Simulation summary

| compound | case | method | nearest-neighbor distance from the molecule's N to surface Mo [Å] | nearest-neighbor distance from the molecule's O to surface Mo [Å] | height of the precursor Mo atom above the topmost heavy atom of the undisturbed layer [Å] | net Bader charge on the adsorbed molecule [e] |
|---|---|---|---|---|---|---|
| bare Mo(110) surface | dicarbonyl(methylcyclopentadienyl)(nitrosyl)molybdenum adsorbed on a full inhibitor layer of acetic acid (bound by AcOH → C2H3O* + O* + ½ H2; 3.9 per nm²), less one molecule per cell,, in-plane cell area 1.54 nm² | r2SCAN+rVV10 | 2.11 | 2.06 | -0.2 | -1.05 |